Sn2Si3C4Ge(010) slab [Imm2, #44], 6.9-Å-thick slab by GGA-PBEsol -> vacuum work function 4.84 eV